AlGa2In2Sb5 [Cm, monoclinic] was studied in LDA, where its calculated energy separation between the highest filled and lowest empty states equals 0.000 eV.
Within PBEsol, Na4SiGeO6 [Cm] is found to have a V/N of 13.4 Å^3/atom.
Within PBEsol, the (010) Mo2Ta2W surface [Fmmm, orthorhombic] (4.6 Å thick) is found to have a N(E) within ~0.2 eV of EF of 1.099 states/eV per atom.
Within PBE, a neutral arsenic vacancy defect in Al3AsSb2 [P-4m2, tetragonal] (24-atom host supercell) (remark: doubtful) is found to have a net μ_spin per cell of 0.333 Bohr magnetons and a largest atomic spin magnetic moment of 0.020 Bohr magnetons.
Br2NbSe2 [P-1, triclinic] was studied in PBE+D3(BJ), where its calculated energy gap equals 0.83 eV.
Within PET-OMat-S (machine-learned potential), Si6GeC5 [Pm] is found to have an enthalpy of formation of 0.31 eV per atom.
Gallium at the titanium position in ordered Hf0.5Ti0.5O2 [P21212, orthorhombic] (1 of 4 replaced) was studied in PBEsol, where its substitution energy equals 5.95 eV.
Vanadium at the hafnium position (next to 1 C and 2 N) in CHf4N [Cmmm, orthorhombic] (6.25% V doping) was studied in r2SCAN, where its N(E) within ~0.4 eV of EF equals 0.437 states/eV per atom.
A sheet of PdPtTe4O10 [P-1] (2 layers) was studied in HSE06, where its EA equals 3.43 eV.
A neutral lanthanum vacancy defect in LaPd5 [P6/mmm, hexagonal] (in the palladium-rich limit, using a cell of 36 atoms) was studied in MACE-MPA-0 (machine-learned potential), where its E_form equals 2.15 eV.
Phosphorus at the carbon position in 2H-CSi (1 of 24 replaced) was studied in r2SCAN (remark: doubtful), where its net μ_spin per cell equals 0.392 Bohr magnetons and its largest atomic spin magnetic moment equals 0.005 Bohr magnetons.
GeSiTiV [Pmm2, orthorhombic] was studied in MS2, where its N(E) within ~0.4 eV of EF equals 0.625 states/eV per atom.